Calculated properties

transition-state theory on rev-vdW-DF2//r²SCAN+rVV10 predicts that the reaction C2H5O* → C2H4 + O* + H* at a full inhibitor layer of ethanol (bound by EtOH → C2H5O* + ½ H2; 6.7 per nm²) on bare TiN(100) (1.78 nm² cell) (remark: r2SCAN+rVV10 missed its lab check on layers' densities and losses; with estimated vibrations) has an Arrhenius activation energy in the forward direction at 250 °C of 2.07 eV, a log10(k$_{f}$/s⁻¹) at 250 °C of -7.1 and a decadic logarithm of the reverse reaction rate constant, k in s⁻¹, at 250 °C of 8.6.